{"formula": "orthorhombic O₂PbSr", "sg": "Pmc2₁, #26", "xc": "PBEsol", "remark": "doubtful: it includes the strain energy of another functional's geometry", "energy of mixing from PbO and SrO in the Pbcm structure [meV/atom]": 8.726}
{"formula": "Sr3PbO4", "sg": "Amm2", "xc": "r²SCAN+rVV10", "remark": "doubtful: the cell and its end members may not have kept one structure", "energy of mixing from PbO and SrO in the Pbcm structure [meV/atom]": 8.830}